Calculated properties

LaPtAl (space group Pnma) was studied in r2SCAN meta-GGA, where its elastic constant C11 equals 145 GPa, its elastic constant C12 equals 70.3 GPa, its elastic constant C13 equals 86.6 GPa, its elastic constant C22 equals 138 GPa, its elastic constant C23 equals 82.8 GPa and its elastic constant C33 equals 116 GPa.
YNiAl4Ge2 (yttrium nickel aluminum germanide) (space group R-3m, rhombohedral) was studied in r2SCAN meta-GGA, where its electric field gradient (EFG) Vzz at yttrium nuclei equals 1.02 ×10²¹ V/m², its yttrium electric field gradient (EFG) asymmetry parameter equals 0.00, its electric field gradient (EFG) Vzz at nickel nuclei equals -0.77 ×10²¹ V/m², its nickel electric field gradient (EFG) asymmetry parameter equals 0.00, its magnitude of the Ni quadrupole coupling constant equals 3.00 MHz and its highest-frequency Ni NQR line equals 1.50 MHz.
Within r2SCAN meta-GGA, Ca2RuPt3Si4 (calcium ruthenium platinum silicide) (space group P-4m2, tetragonal) is found to have a CIELAB lightness of 81, an a* value of -1, a b* coordinate in CIELAB colour space of 5 and a CIE 1976 a,b chroma of 6.
Sc4HfN4 (scandium hafnium nitride) (space group I4/m, tetragonal) was studied in r2SCAN meta-GGA, where its N(EF) including spin-orbit coupling equals 0.26 per eV per atom and its cohesion energy calculated with SO coupling equals 6.48 eV atom⁻¹.
Within r2SCAN+U, K2MnCl2F4 (space group I4/mmm, tetragonal) is found to have a distance between the nearest manganese and fluorine atoms of 1.81 Å, a distance between the nearest manganese and chlorine atoms of 2.31 Å and a distance between the nearest potassium and fluorine atoms of 2.63 Å.
Ni3OF5 (space group P1, triclinic) was studied in r2SCAN+U, where its Pugh ratio (K/G) equals 2.88, its longitudinal speed of sound equals 6.10 km/s, its transverse wave speed cT equals 2.97 km/s, its Debye velocity equals 3.34 km/s, its θD equals 447 K and its minimum lattice thermal conductivity κ_min equals 1.4 W/mK.
Within r2SCAN+U+rVV10, RbCoFe2Br8 (rubidium cobalt iron bromide) (space group P1, triclinic) is found to have a mh* along [1−10] of 3.3 mₑ and a mh* along [110] of 35 mₑ.
Within r2SCAN meta-GGA, Na2Cu2USe4 (sodium copper uranium selenide) (space group C2/m, monoclinic) is found to have a me* of 8.50 mₑ.